Calculated properties

According to hybrid DFT (HSE06), Ba2FeTaO6 (P4/mmm) (+4.5% shear strain between [001] and [110]) has a largest local spin magnetic moment μ<sub>spin</sub> of 4.233 Bohr magnetons.

According to DFT (LDA), MnCu<sub>2</sub>SiTe<sub>4</sub> (I-42m, No. 121) (under 4 GPa pressure) has a net spin moment of 0.6 μ_B/atom.